DFT results

an O vacancy near the interface of amorphous Al2O3 on amorphous InGaZn4O7, 2.1 Å into the amorphous Al2O3 from interface 2, at a site bonded to 3 Al | r²SCAN (remark: one site in one model; a metastable level in HSE06; not converged with the cell's size; the same calculation in HSE06 missed its lab check) | trap energy ET − EV for the +1/0 transition, with respect to the a-InGaZn₄O₇ valence band: 1.32 eV
V_O with 2 added H near the a-HfO₂/a-InGaZn₄O₇ interface, 1.0 Å into the amorphous HfO2 from interface 1 | TASK (remark: one site in one model; a metastable level in HSE06; the same calculation in HSE06 missed its lab check) | trap energy ET − EV for the +1/0 transition, with respect to the a-InGaZn₄O₇ valence band: 0.14 eV